Computed values

GeGaSbTe4 (space group R3m), sheet, 2 layers / r²SCAN (remark: doubtful) / workfunction: 5.06 eV